| crystal | case | theory | remark | 0 K thermochemical threshold energy [eV] |
|---|---|---|---|---|
| the gas-phase dissociative ionization e⁻ + NbF5(py) → NbF5⁺ + pyridine + 2 e⁻ | py: pyridine | PBE0-D3(BJ)//ωB97X-D3(BJ) | not checked against measurements | 14.39 |
| gas-phase dissociative ionization e⁻ + MgCl(NEtMe) → MgCl⁺ + NEtMe + 2 e⁻ | - | CCSD(T)//ωB97X-D3(BJ) | not checked against measurements | 10.73 |
| gas-phase dissociative ionization e⁻ + SiCl2(OtBu) → SiCl2⁺ + OtBu + 2 e⁻ | - | CCSD(T)//ωB97X-D3(BJ) | not checked against measurements | 12.80 |
| gas-phase dissociative ionization e⁻ + Fe(CO)4(PMe3) → Fe(CO)3(PMe3) + CO⁺ + 2 e⁻ | - | B2GP-PLYP-D3(BJ)//ωB97X-D3(BJ) | not checked against measurements; the double hybrid and the other functionals disagree; a ground state's spin is unsure; spin-contaminated | 18.07 |
| gas-phase dissociative electron attachment e⁻ + Te(OH)(OtBu) → Te(OH)⁻ + OtBu | - | PBE0-D3(BJ)//ωB97X-D3(BJ) | not checked against measurements | 0.59 |
| reaction Cr(C₂H₄)(CO)₅(g) + e⁻ → Cr(C₂H₄)(CO)₄(g) + CO⁺(g) + 2e⁻ | - | r2SCAN-D4//ωB97X-D3(BJ) | not checked against measurements | 15.42 |
| gas-phase ion-pair formation e⁻ + MoCl(NMe2) → MoCl⁻ + NMe2⁺ (rearranged) + e⁻ | - | ωB97M-V//ωB97X-D3(BJ) | not checked against measurements; a ground state's spin is unsure | 7.56 |
| the gas-phase dissociative electron attachment e⁻ + ScCl2(NEt2) → ScCl2 + NEt2⁻ | - | CCSD(T)//ωB97X-D3(BJ) | not checked against measurements | 3.66 |
| gas-phase dissociative ionization e⁻ + Mg(OEt)2 → Mg(OEt) + OEt⁺ (rearranged) + 2 e⁻ | - | CCSD(T)//ωB97X-D3(BJ) | not checked against measurements | 10.47 |
| gas-phase dissociative electron attachment e⁻ + TiCpBr2 → TiBr2⁻ + Cp | - | CCSD(T)//ωB97X-D3(BJ) | not checked against measurements; some of this molecule's thresholds have a large triples correction; a ground state's spin is unsure | 2.97 |
| gas-phase dissociative ionization e⁻ + SbH2(NEt2) → SbH2 + NEt2⁺ (rearranged) + 2 e⁻ | - | r2SCAN-D4//ωB97X-D3(BJ) | not checked against measurements | 6.99 |
| gas-phase dissociative ionization e⁻ + Ti(tBu)(OMe)3 → Ti(OMe)3⁺ + tBu + 2 e⁻ | - | ωB97M-V//ωB97X-D3(BJ) | not checked against measurements | 8.74 |
| gas-phase dissociative electron attachment e⁻ + Te(NH2)(NEt2) → Te(NEt2) + NH2⁻ | - | B2GP-PLYP-D3(BJ)//ωB97X-D3(BJ) | not checked against measurements | 1.46 |
| gas-phase dissociative ionization e⁻ + TeMe(NEt2) → Te(NEt2) + CH3⁺ + 2 e⁻ | - | CCSD(T)//ωB97X-D3(BJ) | not checked against measurements | 11.85 |
| the gas-phase ion-pair formation e⁻ + AsMe2(NEtMe) → AsMe(NEtMe)⁺ + CH3⁻ + e⁻ | - | B2GP-PLYP-D3(BJ)//ωB97X-D3(BJ) | not checked against measurements | 8.76 |
| gas-phase electron-impact dissociative ionization e + Cr(CO)₅(PF₃) → Cr(CO)₄(PF₃)⁺ + CO + 2e | - | B2GP-PLYP-D3(BJ)//ωB97X-D3(BJ) | not checked against measurements; the double hybrid and the other functionals disagree; a ground state's spin is unsure | 11.02 |
| gas-phase ion-pair formation e⁻ + NbCl4(SMe) → NbCl4⁻ + SMe⁺ (rearranged) + e⁻ | - | B2GP-PLYP-D3(BJ)//ωB97X-D3(BJ) | not checked against measurements | 7.70 |
| the gas-phase dissociative electron attachment e⁻ + Zr(OMe)4(NHMe2) → Zr(OMe)3(NHMe2)⁻ + OCH3 | - | PBE0-D3(BJ)//ωB97X-D3(BJ) | not checked against measurements | 4.74 |
| the gas-phase dissociative electron attachment e⁻ + GaH2(hmds) → GaH2 + hmds⁻ | hmds: bis(trimethylsilyl)amido | r2SCAN-D4//ωB97X-D3(BJ) | not checked against measurements | 1.42 |
| gas-phase dipolar dissociation e⁻ + MoCl₅·THF → MoCl₄·THF⁺ + Cl⁻ + e⁻ | thf: tetrahydrofuran | PBE0-D3(BJ)//ωB97X-D3(BJ) | not checked against measurements | 6.26 |
| gas-phase dissociative ionization e⁻ + Ru(CO)(tBu-dad) → Ru(CO)⁺ + tBu-dad + 2 e⁻ | tBu-dad: 1,4-di-tert-butyl-1,4-diazabutadiene | PBE0-D3(BJ)//ωB97X-D3(BJ) | not checked against measurements; a ground state's spin is unsure | 10.34 |
| dissociative electron attachment to gas-phase SeCl(NiPr₂) yielding Se(NiPr₂)⁻ + Cl | - | PBE0-D3(BJ)//ωB97X-D3(BJ) | not checked against measurements | 1.33 |
| gas-phase ion-pair formation e⁻ + V(NtBu)H3 → V(NtBu)H2⁺ (rearranged) + H⁻ + e⁻ | - | B2GP-PLYP-D3(BJ)//ωB97X-D3(BJ) | not checked against measurements; the double hybrid and the other functionals disagree; spin-contaminated | 8.72 |
| gas-phase dissociative electron attachment e⁻ + AlMe2(CH2SiMe3) → AlMe2 + CH2SiMe3⁻ | - | CCSD(T)//ωB97X-D3(BJ) | not checked against measurements | 2.71 |
| reaction LaCl₃(thf)(g) + e⁻ → LaCl₂(thf)(g) + Cl⁻(g) | thf: tetrahydrofuran | ωB97M-V//ωB97X-D3(BJ) | not checked against measurements | 2.12 |
| gas-phase ion-pair formation e⁻ + WO2(OtBu)2 → WO2(OtBu)⁻ + OtBu⁺ (rearranged) + e⁻ | - | B2GP-PLYP-D3(BJ)//ωB97X-D3(BJ) | not checked against measurements | 8.89 |
| the gas-phase ion-pair formation e⁻ + Pt(vtms)(CO)2 → Pt(vtms)(CO)⁻ + CO⁺ + e⁻ | vtms: vinyltrimethylsilane | PBE0-D3(BJ)//ωB97X-D3(BJ) | not checked against measurements | 14.48 |
| the gas-phase ion-pair formation e⁻ + S(NMe2)2 → S(NMe2)⁻ + NMe2⁺ (rearranged) + e⁻ | - | B2GP-PLYP-D3(BJ)//ωB97X-D3(BJ) | not checked against measurements | 6.63 |
| gas-phase dissociative ionization e⁻ + Ni(MeCp)F → Ni(MeCp)⁺ + F + 2 e⁻ | - | CCSD(T)//ωB97X-D3(BJ) | not checked against measurements; a ground state's spin is unsure | 12.02 |
| gas-phase dissociative ionization e⁻ + CrCpF → CrCp⁺ + F + 2 e⁻ | - | PBE0-D3(BJ)//ωB97X-D3(BJ) | not checked against measurements | 11.82 |
| gas-phase dissociative electron attachment e⁻ + NbPhCl4 → NbCl4 + Ph⁻ | - | ωB97M-V//ωB97X-D3(BJ) | not checked against measurements | 0.87 |
| gas-phase dissociative ionization e⁻ + HfCp(OMe) → HfCp + OCH3⁺ (rearranged) + 2 e⁻ | - | CCSD(T)//ωB97X-D3(BJ) | not checked against measurements; spin-contaminated | 12.39 |